Crystal, System, Method, Surface work function at 0.8 adsorbates/nm² [eV], Mean atoms-in-molecules (Bader) net charge per adsorbate at 0.8 per square nanometre [e], Surface work function at 1.7 adsorbates/nm² [eV], Mean atoms-in-molecules (Bader) net charge per adsorbate at 1.7 per square nanometre [e], Surface work function at 2.5 adsorbates/nm² [eV], Mean atoms-in-molecules (Bader) net charge per adsorbate at 2.5 per square nanometre [e]
adlayer of EtCp on Ir(100), periodic surface cell of 1.19 square nanometres, rev-vdW-DF2, 4.78, -0.11, 4.17, -0.22, 3.83, -0.28